Computed values

We ran r2SCAN on VZr2N3 (I4/mmm, #139) (remark: not the ground state) and found that its magnetic moment per atom is 0.36 μB/atom.